r2SCAN predicts that a Sr dopant on a Ca site in trigonal CaMnF$_6$ in P312 (1/6 substitution) has a net spin moment of the cell of 18 μB and a largest spin moment on one atom of 2.564 μB.
PBEsol gives an Ag dopant on a Zn site (site 2 of 2) in trigonal MgZn$_2$O$_3$ in P$\bar{3}$m1 (1/16 substitution) a net spin moment of the cell of 0.996 μB and a largest spin moment on one atom of 0.362 μB.
r2SCAN predicts that a neutral Mn vacancy in K4MnCl6 in Im-3m (44-atom cell) has a net spin moment of the cell of 13 μB and a largest spin moment on one atom of 4.366 μB.
AM05 gives an O dopant on a F site in trigonal CuRhF$_6$ in P$\bar{3}$1c (with 8.33% oxygen) (remark: doubtful: the cells may be in different spin or electronic states, so their differences needn't come from the stated change) a net spin moment of the cell of 3 μB and a largest spin moment on one atom of 0.673 μB.
PBEsol predicts that a neutral O vacancy (site 2 of 5) in monoclinic magnesium chromate(VI) (MgCrO$_4$) in C2/m (24-site supercell) has a net spin moment of the cell of 2 μB and a largest spin moment on one atom of 1.369 μB.
LDA predicts that a neutral Ge vacancy (next to 4 Si) in hexagonal SnSi$_2$Ge$_3$ in P6$_3$mc (36-site supercell) (remark: doubtful) has a net spin moment of the cell of 0.209 μB and a largest spin moment on one atom of 0.080 μB.
PBE0 predicts that a neutral Pb-on-Ru antisite in trigonal PbRu$_2$O$_6$ in P$\bar{3}$1m (27-site supercell) (remark: doubtful: a missing or small moment may come from starting with too little spin, or none) has a net spin moment of the cell of 0.250 μB and a largest spin moment on one atom of 0.495 μB.
r2SCAN predicts that a Bi dopant on a S site in monoclinic AgCNS (1/8 substitution) has a net spin moment of the cell of 1 μB and a largest spin moment on one atom of 0.134 μB.